DFT results

Calculations on hexagonal HfZr3 [P63/mmc] (+1.6% (0001) biaxial strain, out-of-plane dimension fixed) with PBEsol yield a mean nearest-neighbour distance of 3.150 Å, a shortest Zr nearest-neighbour distance of 3.150 Å and a maximum first-shell bond length around zirconium of 3.239 Å.